Q: What does r2SCAN give for a (20-21) slab of hexagonal Fe5Th in #191?
A: The surface energy σ is 2.03 J/m2.

Q: What does HSE06 give for monoclinic AlGa7Gd24O48 in #8?
A: The theoretical electronic band gap Eg with SOC included is 5.33 eV.